DFT results

Q: What does RPBE//rev-vdW-DF2 give for the reaction Rh(cyclo[CCHCHCHCH])(CH2CHCHCH2)* → Rh(CH2CHCHCH2)* + cyclo[CCHCHCHCH]* on Rh(211) (remark: no saddle, and the path may rise further)?
A: The peak energy of the proposed reaction pathway with respect to the adsorbed reactant is 0.48 eV.

Task: estimate the scalar-relativistic r²SCAN result for an isolated neutral Ar–Cs atom pair (lowest of the calculated electronic states).
Answer: energy of the highest occupied orbital at an internuclear distance of 2 Å -2.22 eV, energy of the highest occupied orbital at an internuclear distance of 2.2 Å -2.18 eV, energy of the highest occupied orbital at an internuclear distance of 2.4 Å -2.16 eV, energy of the highest occupied orbital at an internuclear distance of 2.6 Å -2.16 eV, energy of the highest occupied orbital at an internuclear distance of 2.8 Å -2.17 eV and energy of the highest occupied orbital at an internuclear distance of 3 Å -2.18 eV

Task: estimate the PBEsol on rescaled r²SCAN geometries (VASP) result for helium interstitial at an intrinsic-type stacking fault with (111) fault plane in indium monoarsenide (F4̄3m) (defect charge of 0) (remark: not checked against measurements).
Answer: E_seg at the most favorable fault site, negative for attraction to the fault -0.143 eV

Q: What does HSE give for Sc on Mo's site in free-standing monolayer 2H-MoSe2 (remark: such values missed their lab check)?
A: The (-/2-) charge transition level above the VBM is 1.78 eV, the (-/2-) charge transition level below the CBM is 0.19 eV and the ε(-1/-2) − E_vac is -3.94 eV.

Task: estimate the RPBE on r²SCAN+rVV10 geometries result for single Mo atom on freestanding 1T-PtS₂ monolayer with two S vacancies at nearest sites on opposite faces (remark: not checked against measurements; the empty opening is metastable; assumes that the spin changes freely; leaving the opening costs more; a lower state that displaces an atom of the sheet isn't counted).
Answer: permeation barrier across the sheet, referenced to the lowest-energy site 1.12 eV

Q: What does r²SCAN give for an In atom (bonded to 5 O; 2.63 Å from the defect) at an O vacancy holding two H (charge +2; as one H on metal and a hydroxyl; the missing O was bonded to 3 In and 1 Zn; nearest metals In at 1.8 Å, Zn at 2.0 Å, In at 2.4 Å, In at 2.6 Å and Ga at 3.5 Å) in InGaZnO₄ (amorphous) (remark: such values missed their lab check, which had only other elements; a learned potential made the glass; includes a lasting rearrangement of the glass)?
A: The ¹¹⁵In nuclear quadrupole coupling constant (C_Q) is 249 MHz and the η (EFG) is 0.51.

Task: estimate the transition-state theory with Eckart tunneling on r²SCAN-D4//ωB97X-D3(BJ) result for the gas-phase protolysis Ir(MeCp)(cod) + HCOOH → Ir(HCOO)(cod) + MeCpH (MeCpH: 1-methylcyclopentadiene, cod: 1,5-cyclooctadiene) (remark: the same calculation in ωB97M-V missed its lab check on rates; part of the path wasn't followed, so the barrier may be higher).
Answer: log10 of the high-pressure-limit rate constant (cm³ molecule⁻¹ s⁻¹) at 100 °C -25.6, log10 of the high-pressure-limit rate constant (cm³ molecule⁻¹ s⁻¹) at 200 °C -23.4, log10 of the high-pressure-limit rate constant (cm³ molecule⁻¹ s⁻¹) at 300 °C -21.9 and log10 of the high-pressure-limit rate constant (cm³ molecule⁻¹ s⁻¹) at 400 °C -20.8

Task: estimate the GGA-PBEsol result for Os₅Sc₂B₄ (Pbam) (r²SCAN meta-GGA geometry, axes labelled b, a, c from longest to shortest).
Answer: ⟨v_F⟩ 2.89 ×10⁵ m/s

Task: estimate the HSE result for CaIr2Ge2 (I4/mmm) (r2SCAN structure).
Answer: (ρ₀λ)_a, constant mean free path 23.2 ×10⁻¹⁶ Ω m², (ρ₀λ)_c, constant mean free path 14.1 ×10⁻¹⁶ Ω m² and resistivity × mean free path (constant MFP, based on direction-averaged conductivity) 19.1 ×10⁻¹⁶ Ω m²

Task: estimate the rev-vdW-DF2 result for the reaction AlH(CH3CH(CH3)O)* → Al(CH3CH(CH3)O)* + H* on Al-terminated γ-TiAl(110) (remark: this method puts whole depositions too far uphill).
Answer: reaction energy at infinite separation of the adsorbed species -0.03 eV

Task: estimate the HSE06//r²SCAN+rVV10 result for AlN(10-10), with one OH on each top Al and one H on each top N, after replacing 6.5 OH per nm² by Cl (0.93 nm² cell) (remark: the starting surface has a lower form).
Answer: E_VBM − E_vac for the upper half of the slab -7.63 eV and CBM of the slab's upper half vs. vacuum -2.59 eV

Task: estimate the transition-state theory on rev-vdW-DF2//r²SCAN+rVV10 result for bis(dimethylamino)dimethylsilane adsorbed on clean Co(0001) surface (0.84 nm² surface unit cell) (remark: this method missed its lab check on desorption; crowded by its periodic images).
Answer: Arrhenius activation energy of molecular desorption at 250 °C 1.02 eV, log10 of the rate coefficient for molecular desorption in s⁻¹ at 150 °C 8.1, log10 of the rate coefficient for molecular desorption in s⁻¹ at 250 °C 10.5, log10 of the rate coefficient for molecular desorption in s⁻¹ at 350 °C 12.0 and log10 of the rate coefficient for molecular desorption in s⁻¹ at 450 °C 13.1

Q: What does rev-vdW-DF2 on r²SCAN+rVV10 geometries give for one Mg atom on a defect-free, freestanding hexagonal SiO₂ bilayer (remark: not checked against measurements)?
A: The penetration barrier through the sheet from the landing site is 1.32 eV.

Q: What does LC-ωPBE-D3(BJ)/SMD//B3LYP-D4 give for Si–Si bond rupture in aqueous medium with HF₂⁻ as the etching species (silicon represented by the cluster SiH₂(SiH₃)–SiH₃) (associative pathway, 3 additional explicit waters, etchant concentration 1 mol/L) (remark: this method missed its lab check; rough, as its top isn't a saddle)?
A: The Gibbs free energy of activation ΔG‡ at 25 °C for the greatest climb from the reactants or any previously reached minimum is 128.0 kJ mol⁻¹ and the log10 of the Eyring rate constant per bond (s⁻¹) at 25 °C and 1 M etchant is -9.6.

Q: What does transition-state theory on PBE0-D3(BJ) give for the gas-phase reaction GeMe4 + NH3 → GeMe3(NH2) + CH4 (remark: not checked against measurements; the barrier from the reactants' complex may be much higher)?
A: The log10 of the rate per molecule in s⁻¹ at a co-reactant partial pressure of 100 Pa and 200 °C is -21.1, the log10 of the rate per molecule in s⁻¹ at a co-reactant partial pressure of 100 Pa and 300 °C is -16.8 and the log10 of the rate per molecule in s⁻¹ at a co-reactant partial pressure of 100 Pa and 400 °C is -13.8.

Task: estimate the r²SCAN+rVV10 result for SiCl4 adsorbed on Ir(111), with a quarter layer of O in fcc hollows (2×2) (coverage 0.98 per nm², intact) (remark: at best metastable, as a reacted form is lower in r2SCAN+rVV10).
Answer: shortest bond length between an Cl atom of the adsorbate and an Ir atom of the surface 2.70 Å and largest change in Si-Cl bond length on adsorption 0.045 Å

Task: estimate the HSE06-D3(BJ)//r²SCAN+rVV10 result for the etch step (*Ge)2(*GeH)GeH + CF2(g) → (*Ge)2GeH-CF2-*GeH (CF2 inserting into the Ge-Ge dimer bond) on Ge(100)-(2×1), with one H on each dimer atom (1.28 nm² cell) (remark: not checked against measurements).
Answer: pre-reaction adsorption energy (negative = favorable) -0.16 eV and E_rxn (product minus isolated reactants) -2.06 eV

Q: What does transition-state theory on optB88-vdW//r²SCAN+rVV10 give for Mo(C6H6)2 adsorbed on amorphous Al2O3 with 7.2 OH per nm² (1.11 nm² cell, gas at 10 Pa) (remark: not checked against measurements; a structure isn't fully relaxed; one patch of a glass that a learned potential made; the slab has a lower form)?
A: The log10 of the equilibrium fractional coverage by the intact molecule at 250 °C, ignoring reactions is -3.5.

Q: What does scalar-relativistic r²SCAN give for an isolated neutral B–Ta atom pair (lowest-energy state found, with respect to the isolated atoms) (remark: not checked against measurements; lacks spin-orbit coupling, which matters here)?
A: The interatomic potential at 0.7 Å is 185.5 eV, the interatomic potential at 0.8 Å is 109.2 eV, the interatomic potential at 0.9 Å is 64.62 eV, the interatomic potential at 1 Å is 38.49 eV, the interatomic potential at 1.1 Å is 22.68 eV and the interatomic potential at 1.2 Å is 12.94 eV.

Task: estimate the RPBE//rev-vdW-DF2 result for splitting of chemisorbed TaCl₅ into adsorbed TaCl₄ and a chlorine adatom on Al-terminated Al₃Ta(110) (remark: this method puts whole depositions too far uphill; the program warned about an electronic state).
Answer: reaction energy at infinite separation of the adsorbed species -0.95 eV

Task: estimate the transition-state theory on optB88-vdW//r²SCAN+rVV10 result for the reaction HfCp(NMe2)3 → C11H22HfN3* + H* (by C-H scission; HfCp(NMe2)3 = (cyclopentadienyl)tris(dimethylamido)hafnium) at a full inhibitor layer of 3-hexyne (bound by hexyne → C6H9* + ½ H2; 2.7 per nm²) on clean Cu(111) surface (1.48 nm² supercell, gas pressure 10 Pa) (remark: not checked against measurements; a product has no bond to the surface, and might desorb; an unconfirmed saddle; the inhibitors move aside, over an unknown barrier; with estimated vibrations).
Answer: log10 k_r (reverse reaction, k_r in s⁻¹) at 250 °C 10.6

Q: What does ωB97M-V//ωB97X-D3(BJ) give for gaseous Te(SiMe3)2 (name: bis(trimethylsilyl)tellurium)?
A: The E(cation//cation) − E(cation//neutral) is -0.34 eV.

Task: estimate the r²SCAN+rVV10//rev-vdW-DF2 result for the reaction RuO(dmbd)* → RuO* + dmbd* on Ru(10-11) (dmbd: 2,3-dimethylbutadiene) (remark: the same calculation in rev-vdW-DF2 missed its lab check; the barrier may be far too high, as the path may not begin at the reactant's lowest pose; an earlier saddle may be higher; only an estimate, as no saddle converged).
Answer: intrinsic activation energy of the surface step, from the adsorbed reactant 1.45 eV

Task: estimate the RPBE ΔSCF on r²SCAN+rVV10 geometries result for a surface Al atom (bonded to 9 Al, and to O of the adsorbate; 0.1 Å above the adsorbate-free surface's top heavy atom; one of 3 alike) beside adsorbed atomic O on bare Al(111) (coverage 0.91 per nm²) (remark: its lab check passed, but had no case like this).
Answer: Al 2p3/2 core-level binding energy relative to E_F (calibrated against one experimental peak) 73.13 eV and XPS chemical shift of Al 2p3/2 from the substrate component 0.48 eV

Task: estimate the transition-state theory on r²SCAN+rVV10 result for the reaction O-H* + Ru(EtCp)(NC4H4) → O-Ru(NC4H4)* + EtCpH (Ru(EtCp)(NC4H4) = (ethylcyclopentadienyl)(pyrrolyl)ruthenium) on Cu2O(100) with 5.6 bridging OH per nm² (a model of copper's native oxide) (1.43 nm² cell, gas at 10 Pa) (remark: this method missed its lab check on sticking probabilities; a lower path may exist; with estimated vibrations).
Answer: lg(A/s⁻¹) for the forward reaction of the adsorbed reactant, T = 250 °C 12.7 and log10 of the surface reaction rate constant relative to the adsorbed state, k in s⁻¹, T = 250 °C -6.4

Q: What does RPBE//r²SCAN+rVV10 give for the reaction O-H* + O-Sn(NMe2)3* → (O)2Sn(NMe2)2* + HNMe2 (later ligand exchange; following O-H* + Sn(NMe2)4 → O-Sn(NMe2)3* + HNMe2; the grafted Sn is bonded to one O and one OH of the surface) on hydroxylated rutile SnO₂(110) with 4.7 on-top OH and 4.7 bridging OH per square nanometre (surface cell area 1.29 nm²) (remark: not checked against measurements; sensitive to the slab's thickness)?
A: The E_rxn to the isolated products, best site sampled is -0.62 eV.

Task: estimate the ωB97X-D3(BJ) result for gaseous SO(OH)2⁺ (doublet, cation of: sulfurous acid).
Answer: E_ZPE 0.904 eV, harmonic wavenumber of the lowest-frequency vibration 180 cm-1 and harmonic wavenumber of the highest-frequency mode 3670 cm-1

Task: estimate the ωB97M-V//PBE0-D3(BJ) result for the gas-phase reaction SiCl(OMe)3 → SiCl(OMe)2 + OMe (remark: not checked against measurements).
Answer: bond dissociation enthalpy at 298 K 511.7 kJ mol⁻¹, ΔG_r at 298 K and 1 bar 456 kJ mol⁻¹, ΔG_r at 500 K and 1 bar 418 kJ mol⁻¹ and ΔG_r at 700 K and 1 bar 379 kJ mol⁻¹

Q: What does HSE06 ΔSCF on r²SCAN geometries give for the O interstitial paired with P on the Si site in 4H-carborundum (P6₃mc) (4H polytype, charge -1, on the Si site with 4 C at 1.88 to 1.89 Å, atom: C with 3 Si at 1.86 to 1.98 Å, 1 P at 1.88 Å and 1 O at 2.28 Å, 1.9 Å from the defect) (remark: such values missed their lab check)?
A: The C 1s binding energy shift with respect to the corresponding site in the pristine bulk is -0.22 eV and the C 1s binding energy minus its site-averaged value in the defect-free lattice is -0.24 eV.

Task: estimate the r²SCAN result for a Ga atom (with a share of the trapped electrons; neighbours O at 1.87, 1.87 and 1.88 Å; nearest metal Ga at 2.36 Å; 4.85 Å from the defect) at an O vacancy holding one H (charge -1; as H on metal; the missing O was bonded to 3 Ga; nearest metals Ga at 1.6 Å, Ga at 1.9 Å, Ga at 2.4 Å, Ga at 3.2 Å and Ga at 3.5 Å) in Ga₂O₃ (amorphous) (remark: a learned potential made the glass; metals trap two of the electrons, and in HSE06 such forms are almost never as stable as charge +1).
Answer: sphere-projected s population difference for the same atom (defective minus defect-free) 0.12

Q: What does B2GP-PLYP-D3(BJ)//ωB97X-D3(BJ) give for gaseous GaI3 (name: gallium triiodide) (remark: not checked against measurements; probably a little low, as the bonds to iodine come out too short)?
A: The vertical electron affinity (VEA) is 0.85 eV and the vertical detachment energy of the anion is 2.91 eV.

Q: What does r²SCAN give for a Si dangling bond (backed by one Ge, one O and one Si) near the interface of HfO₂/SiO₂ on Si₀.₇₅Ge₀.₂₅(001) strained to Si (0.6 Å into the Si0.75Ge0.25 from interface 1, the upper (001) face of Si0.75Ge0.25 against SiO2, total charge 0, reaction: among the atoms of Si-Cl + H2O, a step that breaks Si-Cl and O-H and forms Si-O, Hf-Cl and O-H) (remark: one path at one site in one model; a more direct path may be much lower; only H's modes are counted, with one too many at the saddle; not checked against measurements)?
A: The ΔZPE of the forward barrier for H is -0.087 eV, the ΔZPE of the forward barrier for D is -0.061 eV, the zero-point shift of the backward barrier, protium is -0.067 eV, the ZPVE correction to the reverse reaction barrier with D is -0.047 eV, the ΔZPE of reaction for H is -0.020 eV and the difference in zero-point energy between products and reactants, with deuterium is -0.014 eV.